Simulation summary

hybrid DFT (HSE06) run on Li3LaBi2 (P-3m1) finished: computed bandgap = 0.3 eV
hybrid DFT (HSE06) run on Li4ZrTiN4 (Cm) finished: computed bandgap = 2.5 eV
hybrid DFT (HSE06) run on orthorhombic MnPt3O6 (No. 65) finished: computed bandgap = 1.3 eV
hybrid DFT (HSE06) run on rhombohedral BiAlO3 (No. 161) finished: computed bandgap = 4.1 eV